Calculated properties

* ZnN2F2 (C2/m, monoclinic): HSE06+D3(BJ) calculated smallest direct gap 7.316 eV, shear modulus (Hill average) 10.36 GPa, Young's modulus (Hill average) 27.20 GPa, Poisson's ratio (Hill average) 0.312
* Cs2LiOCl (P4/mmm, tetragonal): r²SCAN electron effective mass 0.41 electron masses
* Cd2Zn5S4Se3 (R3m, rhombohedral): Stillinger-Weber (force field) elastic constant C44 31.69 GPa, Poisson's ratio (Hill average) 0.299, longitudinal speed of sound in a polycrystal 4.963 km/s, transverse speed of sound in a polycrystal 2.655 km/s, elastic Debye temperature 313.1 K
* Sr2Pd intermetallic (I4/mmm, tetragonal): SevenNet-l3i5 (machine-learned potential) volume 35.2 Å³ per atom
* Ni2Al intermetallic (Fd-3m, cubic): PBEsol lowest optical phonon at the zone centre (negative if imaginary) -70.52 cm⁻¹
* cubic boron arsenide (F-43m, cubic), -2% uniaxial strain along [001]: DSH calculated band gap 1.49 eV; vs measured: unstrained BAs (zincblende, F-43m): band gap 1.82 eV
* Al3NAs2 (I-4m2, tetragonal), +3% biaxial strain in the (001) plane: PET-MAD-S 1.6+D3(BJ) (machine-learned potential) mean lattice thermal conductivity at 300 K 16.63 W/(m K), lattice thermal conductivity across the c axis at 300 K 18.58 W/(m K), mean lattice thermal conductivity at 300 K with a single isotope of each element 16.63 W/(m K)
* MgZrIrAl intermetallic (F-43m, cubic): PET-OMAD-S (machine-learned potential) longitudinal speed of sound in a polycrystal 4.893 km/s, transverse speed of sound in a polycrystal 2.369 km/s, elastic Debye temperature 311.7 K